DFT results

| compound | functional | remark | formation energy referenced to gas-phase CH₄ and H₂ [eV] |
|---|---|---|---|
| cyclo[C(CH₂CH₃)CH₂CH₂CH₂CH₂] surface species on ruthenium (0001) | optB88-vdW//rev-vdW-DF2 | the same calculation in rev-vdW-DF2 missed its lab check; some starts fell apart, so it may be short-lived | 4.49 |